Computed values

We ran DFT (PBE) on Li incorporated on the Al sublattice in B2 NiAl [Pm-3m] (1 in every 16 substituted) and found that its cell length a is 2.890 Å, its ⟨d⟩ from the doped site to its 8 NNs is 2.532 Å and its relative change in volume per atom is -0.315 %. We ran DFT (PBE) on the (10-10) surface plane of ordered Mg0.5Zn0.5Se [P63mc] (film thickness 3.6 Å) and found that its mean nearest-neighbor separation is 2.426 Å, its distance between the top and bottom atomic planes of the slab is 2.482 Å and its minimum nearest-neighbour distance is 2.387 Å. We ran DFT (LDA) on a (110) slab of BaTe (approximately 10 Å thick, with Ca on the outermost Ba sites) and found that its ionization energy is 4.83 eV. We ran HSE06@PBE on the (001) surface plane of ZnWO4 [P2/c] (film thickness 7.4 Å) and found that its E_vac − E_CBM is 4.98 eV.